Calculated properties

| Crystal | Symmetry | Case | Method | Remark | Result |
|---|---|---|---|---|---|
| gas-phase dissociative electron attachment e⁻ + YH(tBu)2 → YH(tBu)⁻ (rearranged) + tBu | - | - | PBE0-D3(BJ)//ωB97X-D3(BJ) | not checked against measurements | thermochemical threshold energy at 0 K 1.66 eV |
| dissociation of adsorbed Rh(CH2CHCH2)3 into adsorbed Rh(CH2CHCH2)2(CH2CHCH) and H on CO-precovered Rh(111) (7.6 CO per nm²) | - | A = 1.57 nm² | optB88-vdW//rev-vdW-DF2 | the same calculation in rev-vdW-DF2 missed its lab check on clean surfaces' barriers; any barrier to entering the layer is left out | energy of the transition state relative to the gas-phase reactant -1.51 eV |
| amorphous In-Ga-Zn oxide (In:Ga:Zn = 2:1:2) | - | O atom (bonded to 3 In and 1 Zn; to 2 In, 1 Ga and 1 Zn without the defect; 2.14 Å from the defect) at an O vacancy holding one H (charge +1; as H on metal; the missing O was bonded to 3 In and 1 Zn; nearest metals In at 1.8 Å, Zn at 2.0 Å, In at 2.2 Å, Ga at 3.5 Å and Zn at 3.7 Å) | LAK on r²SCAN geometries | such values missed their lab check; a learned potential made the glass; includes a lasting rearrangement of the glass | quadrupole coupling C_Q of ¹⁷O 1.86 MHz |
| elementary step SiCl4* → SiCl3* + Cl* on the Si termination of Mo3Si(110) at 16.3 nm⁻² O precoverage | - | A = 1.35 nm² | rev-vdW-DF2 | the barrier may be too high, as the path starts above the reactants' lowest state; the surface itself rearranges; counts from the reactant's rearranged layer; the top may be too high, as its layer is in a higher form than the reactant's; the search may have missed a lower arrangement of the layer; may include a further rebuilding of the surface; the barrier may be too low, as DFT didn't follow the whole path; a lower path may have been missed | Si-Cl distance in the transition state (breaking bond) 2.88 Å; magnitude of the transition state's imaginary frequency (rigid slab) 26 cm-1; net Bader charge on the adsorbate in the transition state -0.37 e; zero-point correction to the forward barrier -0.03 eV |
| amorphous GaZnO_x (Ga/Zn = 1/2) | - | O atom (neighbours Ga at 1.85 Å (which has 4 O), Ga at 1.88 Å (4 O), Zn at 1.97 Å (4 O); 2.4 Å from the defect) at interstitial H (charge -1; as H on metal; nearest metals Zn at 1.6 Å, Zn at 2.0 Å, Zn at 2.4 Å, Ga at 2.5 Å and Ga at 2.9 Å) | r²SCAN ΔSCF | not checked against measurements; a learned potential made the glass; usually not the lowest form at this charge; includes a lasting rearrangement of the glass; without the cell's charged background, about 0.2 eV higher per unit of positive charge | core-level O 1s binding-energy shift (relative to its element's mean in the defect-free film) -0.16 eV |
| HfSiO4 | I41/amd | phosphorus incorporated on the silicon sublattice complexed with a silicon-on-hafnium antisite, charge 0, spin 1/2, about C1 symmetry, nucleus: P with 4 O at 1.50 to 1.57 Å, part of the defect, 3.39 Å from the atom with the most spin | HSE06 hybrid DFT | the isotropic part lacks core polarization | isotropic ³¹P hyperfine coupling a -0.07 MHz; axial ³¹P hyperfine coupling b (A∥ = a + 2b) 1.91 MHz |
| Ia-3 In2O3 with 4.8×10²⁰ I atoms/cm³ occupying 1.04% of the O positions | - | periodic dopants in charge state q = 0, undoped lattice parameters from r2SCAN, w/o SOC | TASK on r²SCAN geometries | not checked against measurements | number of free electrons per dopant 1 |
| EtSH adsorbed on bare tetragonal SrTiO3(001), SrO-ended | - | associative (non-dissociative) adsorption at 0.83 nm⁻² | ωB97M-V//r²SCAN+rVV10 | not checked against measurements; the real surface's reconstruction is left out; at best metastable, as a reacted form is lower in r2SCAN+rVV10 | adsorption energy (negative if bound) -0.66 eV |